{"formula": "*CH₃OH → *CH₃O + *H over Mo(321)", "xc": "RPBE//rev-vdW-DF2", "remark": "not checked against measurements", "ΔE_rxn (species adsorbed separately) [eV]": -1.70}
{"formula": "MoO₂* → MoO* + O* on the Si-terminated (101̄1) surface of hexagonal MoSi₂", "xc": "optB88-vdW//rev-vdW-DF2", "remark": "this method puts whole depositions too far uphill", "ΔE_rxn (species adsorbed separately) [eV]": 0.35}
{"formula": "reaction Ir(EtCp)(cod)* + O* → Ir(cyclo[CCH2CH2CHCHCH2CH2CH])(EtCp)* + OH* on Ir(111)", "case": "cod: 1,5-cyclooctadiene", "xc": "rev-vdW-DF2", "remark": "this method puts whole depositions too far uphill", "ΔE_rxn (species adsorbed separately) [eV]": -2.34}
{"formula": "P-doped silica glass (PSG, atomic P/Si = 1/8, Si₃₂P₄O₇₄ supercell)", "case": "reaction P-O + HCl → P-Cl + H-O of one molecule with one P-O bond, lowest of all such bonds tested", "xc": "rev-vdW-DF2 on r2SCAN+rVV10 geometries", "remark": "the same calculation in r2SCAN+rVV10 missed its lab check on reaction energies; the glass is a bond-switching model", "ΔE_rxn (vs. free molecule + empty glass, negative = favourable) [eV]": -0.25}